RhNaRb2F6 (space group Fm-3m) by DFT-PBEsol (remark: without LO-TO splitting) -> highest Γ-point phonon frequency 541 cm^-1